## monoclinic ZrO$_{2}$ in P2$_{1}$/c, F–F complex ($\mathrm{F_{i}}$–$\mathrm{F_{O}}$), charge -1, spin 1/2, on the O site with 3 Zr at a mean 2.09 Å, about C1 symmetry, nucleus: Zr with 6 O at 2.13 to 2.30 Å and 2 F at 2.31 to 2.52 Å, with the most spin
r2SCAN on HSE06 geometries results
remark: not checked against measurements
quadrupolar coupling constant of ⁹¹Zr: 41.5 MHz

## α-quartz SiO$_{2}$, H–Al complex ($\mathrm{H_{i}}$–$\mathrm{Al_{Si}}$), ground-state configuration in each charge state
DD-r2SCAN results
remark: not checked against measurements
P$_{min}$ (q = 0), lowest principal value of the elastic dipole tensor P$_{ij}$ (P > 0 for expansion): 0.9 eV
P$_{2}$ (q = 0), elastic dipole tensor eigenvalue with P$_{1}$ ≤ P$_{2}$ ≤ P$_{3}$ (positive for expansion): 2.1 eV
elastic dipole tensor, max. principal value (q = 0, > 0 for expansion): 4.3 eV

## wurtzite GaN in P6$_{3}$mc, Mn–B complex (MnGa–BGa), charge +1, spin 3/2, about C1 symmetry, nucleus: Ga with 4 N at 1.93 to 2.00 Å, 3.25 Å from the atom with the most spin
r2SCAN on HSE06 geometries results
remark: the isotropic part lacks core polarization; in a test radical the isotropic part was over 25% off the all-electron value
isotropic hyperfine parameter a(⁶⁹Ga): 29.1 MHz
dipolar hyperfine coupling T(⁶⁹Ga) (A∥ = A$_{iso}$ + 2T): 1.72 MHz

## Ge_Ti substitutional defect in amorphous Ru$_{50}$Ti$_{50}$, mean across local environments, one per site
DFT (r2SCAN) results
remark: a learned potential made the glass
Bader partial charge of germanium: -0.28 e
Bader atomic volume of Ge: 15.3 Å^3
magnetic moment of the germanium atom, m(Ge): 0 μ_B
separation of the germanium atom from its closest neighbor: 2.54 Å

## dissociation of adsorbed SiFI$_{2}$ into adsorbed SiFI and I on Mo/Si-terminated tetragonal MoSi$_{2}$(110)
r2SCAN+rVV10//rev-vdW-DF2 results
remark: not checked against measurements
surface reaction energy ΔE, each adsorbate in its own cell: 0.24 eV

## 0.25 ML O(fcc)/Pt(111)-(2×2), O atom (in C9H9O3Ru; bonded to C; O-C 1.14 Å) of the adsorbed product of the step Ru(dmbd)(CO)3 → C9H9O3Ru* + H* (Ru(dmbd)(CO)3 dissociates at a C-H bond of one of the diene's methyls; dmbd = 2,3-dimethylbutadiene), areal coverage of 0.94 per square nanometer
RPBE ΔSCF on r2SCAN+rVV10 geometries results
remark: its lab check passed, but had no case like this; the program warned about the relaxation's electronic state; the product may have lower forms
O 1s core-level binding energy (CLBE, Fermi-level reference, aligned to one measured peak): 532.58 eV

## the reaction AlHI* → AlH* + I* on Al-terminated D023-ZrAl3(110)
RPBE//rev-vdW-DF2 results
remark: this method puts whole depositions too far uphill
surface reaction energy ΔE, each adsorbate in its own cell: -0.10 eV

## monoclinic HfO2 in P21/c, F on O's site next to Ti on Hf's site, on the O site with 3 Hf neighbours at a mean 2.08 Å, net spin 0 μB at charge +1 and 1 μB at charge 0, in a metastable form at charge 0
hybrid DFT (HSE06) results
remark: such values missed their lab check
0 K emission peak width (FWHM) for capture of a CBM electron by the +1 charge state: 0.59 eV

## La_Hf near the a-HfO$_{2}$/a-InGaZn$_{4}$O$_{7}$ interface, interface 1, depth 0.8 Å into a-HfO$_{2}$, 5 oxygen neighbors
HISS results
remark: one site in one model; involves a charge at which the stack's own anions bond to each other; the same calculation in HSE06 missed its lab check
(+1/-1) charge transition level above the a-InGaZn$_{4}$O$_{7}$ VBM: 2.28 eV

## the intermediate in the aqueous cleavage of the Hf-O bond of HfF3-OHf(OH)3 (a cluster model of HfO2) by HCl, 3 further explicit waters, etchant at 1 mol/L, its parts already together, a path on which the metal first binds the new group; at this point: with the bond whole and a new group other than water on the metal
B3LYP-D4/C-PCM results
internuclear distance of the scissile Hf–O bond to the leaving group: 2.134 Å
Hf–Cl distance to the incoming group: 2.495 Å
new bond–leaving group bond angle: 169 deg

## anosovite-type Ta$_{3}$N$_{5}$, Rh atom occupying a Ta lattice site (RhTa), site 8f (6 × N, mean bond length 2.09 Å)
DFT (r2SCAN) results
remark: this charge state isn't settled
minimum Rh–N interatomic distance in charge state +6: 1.78 Å
Rh displacement from the ideal lattice site, charge state +6: 0.30 Å
minimum Rh–N interatomic distance in charge state +5: 1.82 Å
Rh displacement from the ideal lattice site, charge state +5: 0.24 Å
minimum Rh–N interatomic distance in charge state +4: 1.90 Å
Rh displacement from the ideal lattice site, charge state +4: 0.20 Å

## zinc blende InP, Fe atom occupying an In lattice site (FeIn), charge -1, spin 2, about D2d symmetry, nucleus: Fe with 4 P at 2.43 Å, part of the defect and with the most spin
DD-PBE0 on HSE06 geometries results
remark: transition-metal guests' couplings missed their lab check; the orbital term is left out, and may be large
isotropic hyperfine constant a of iron-57: -8.98 MHz
anisotropic ⁵⁷Fe hyperfine coupling constant b (A∥ = a + 2b): 5.01 MHz

## Si(100)-(2×1), with one H on each dimer atom, then modified (H replaced by Cl: 1.7 per nm²), recoil ejection of SiCl from the surface, kick along the outward normal to the group SiCl as a whole, which has 3 Si-Si bonds to the surface and whose Si lies 1.95 Å below the highest atom, 1.18 nm² cell at 0 K, one trajectory after a recoil of 10.16 eV
r2SCAN molecular dynamics results
SiCl displacement along the outward normal at t = 9.44 fs: 0.52 Å
SiCl displacement along the outward normal at t = 19.55 fs: 1.02 Å
SiCl displacement along the outward normal at t = 32.52 fs: 1.55 Å
SiCl displacement along the outward normal at t = 47.51 fs: 2.05 Å
SiCl displacement along the outward normal at t = 65.11 fs: 2.54 Å
SiCl displacement along the outward normal at t = 87.11 fs: 3.03 Å

## anatase (TiO$_{2}$), Al atom occupying a Ti lattice site (AlTi), M$_{tot}$ = 1 μ_B at q = 0, M$_{tot}$ = 0 μ_B at q = -1
hybrid DFT (HSE06) results
remark: the same atoms are lower as another defect; such energies were too low in their lab check
vertical luminescence energy for conduction-band electron capture, initial defect charge 0: 1.33 eV

## polar o-Hf$_{0.5}$Zr$_{0.5}$O$_{2}$ with 12.5% of the cations replaced by Ti, (111)-oriented film at +2% epitaxial strain, biaxial, one Hf$_{14}$Zr$_{14}$Ti$_{4}$O$_{64}$ special quasirandom structure, uniform switching through the Pbcm phase, oxygen ions passing through the cation planes
HSE06 on r2SCAN+rVV10 geometries results
computed electronic band gap (at the transition state): 4.51 eV

## the gas-phase ligand exchange Si(CH3)2(OCH3)2 + Al(CH3)3 → Si(CH3)3(OCH3) + Al(CH3O)(CH3)2
ωB97M-V//ωB97X-D3(BJ) results
remark: not checked against measurements
enthalpic barrier at 298 K from infinitely separated reactants along the singlet reaction path: 35.0 kJ/mol